Computed values

According to BEEF-vdW, MgZr3 (space group I4/mmm) (remark: doubtful: the average over energy may be far from the value at the Fermi level itself, and can even change the other way) has a density of electronic states g(E) within roughly 0.2 eV on either side of the Fermi level of 0.839 states/eV per atom.
According to DFT-r2SCAN, Nb2Mo4IrPt (space group Pm) has a V/N of 16 Å3/atom.
At the DFT-r2SCAN level, FeF₄ (space group No. 65) (uniaxial strain ∥ [100]: -0.75%) (remark: not the ground state) shows a total magnetic moment per atom of 0.0 μ_B/atom.
At the DFT-r2SCAN level, Ta₂Ru₆Al₃Zn (space group No. 107) shows a mass density of 10.88 g/cm^3, a mean distance to the closest neighbouring atom of 2.621 Å, an a-axis lattice constant of 4.356 Å, a unit cell dimension c of 17.94 Å, an average nearest-neighbor distance around Al (CN = 14) of 2.805 Å and an average nearest-neighbor distance around Zn (CN = 14) of 2.803 Å.
According to DFT-PBEsol, ScZn2GaAl (space group Imm2) has a V/N of 17 Å3/atom.
According to DFT-r2SCAN, K2IBr3 (space group C2/m) has a V/N of 41 Å3/atom.
According to DFT-PBEsol, spinel Sc2MgSe4 (space group Fd-3m) (remark: without LO-TO splitting) has a highest Γ-point phonon frequency of 296 1/cm.
At the DFT-r2SCAN level, InGa2AlSb3As (space group Amm2) shows a formation energy from the elements of -0.3 eV per atom.
According to DFT (LDA), NiAu₂CuSn₂ (space group No. 71) (at 4 GPa) has a density of electronic states g(E) within roughly 0.2 eV on either side of the Fermi level of 0.417 states/eV per atom.
At the DFT-PBEsol level, GaMoO₄F (space group No. 129) (at 4 GPa) shows a lowest Γ-point phonon frequency excluding acoustic modes (imaginary reported as negative) of -105.7 1/cm.
At the optB88-vdW level, Ti₃Mo₂ (space group No. 166) (+2% isotropic strain within the (0001) plane) shows a density of electronic states g(E) within roughly 0.2 eV on either side of the Fermi level of 1.334 states/eV per atom, an energy relative to the unstrained structure of 10.42 meV/atom and an average in-plane normal stress (+ tensile, − compressive) of 5.226 GPa.
According to MACE-MPA-0 (machine-learned potential), RbBeAs (space group No. 187) has a lowest Γ-point phonon frequency excluding acoustic modes (imaginary reported as negative) of 83.42 1/cm.
According to DFT-HSE06, V₆IrGe (space group No. 200) has a lowest Γ-point phonon frequency excluding acoustic modes (imaginary reported as negative) of 149.0 1/cm.
According to DFT-r2SCAN, Cu₂HgSiSeTe₃ (space group No. 8) (uniaxial strain ∥ [100]: -1.2%) has a V/N of 26 Å3/atom.
At the DFT (LDA) level, VFe₂Rh (space group No. 139) shows a density of electronic states g(E) within roughly 0.2 eV on either side of the Fermi level of 1.187 states/eV per atom, an average vF of 2.922 10⁵ m/s, a spin polarization near EF of -15.35 % and a maximum site-projected spin moment of 0.820 Bohr magnetons.
According to PBEsol+DMFT, Co₃Si (space group No. 221) has a long-time d-shell moment in the paramagnet (maximum over sites) of 0.468 Bohr magnetons, a maximum short-time (τ = 0) d-shell moment of 1.495 Bohr magnetons and a m*/m_band of 1.816.